rhombohedral CdSb₂S₄ in R-3m by r2SCAN, of the electrons alone, at long wavelengths -> birefringence 0.840, refractive index 3.517
orthorhombic CsGeIBr₂ in Amm2 by r2SCAN, of the electrons alone -> birefringence 0.915, refractive index 2.505
SnBrF in Aem2 by r2SCAN, of the electrons alone, at long wavelengths -> birefringence 0.244, refractive index 2.184
monoclinic potassium orthomolybdate (K₂MoO₄) in C2/m by r2SCAN, of the electrons alone, at long wavelengths -> birefringence 0.011, refractive index 1.626
monoclinic Re₂Bi₄O₁₃ in P2₁ by r2SCAN, of the electrons alone, at long wavelengths -> birefringence 0.055, refractive index 2.083
alpha-NaOH in Cmcm by r2SCAN, of the electrons alone, at long wavelengths -> birefringence 0.031, refractive index 1.500 [experimental value: refractive index = 1.457 (orthorhombic, at 589 nm, least principal value)]
tetragonal HfCsF₅ in P4/m by r2SCAN, of the electrons alone, at long wavelengths -> birefringence 0.005, refractive index 1.439
tetragonal sodium tetrachloroiodate (NaICl₄) in I4/mcm by r2SCAN, of the electrons alone, at long wavelengths -> birefringence 0.323, refractive index 2.024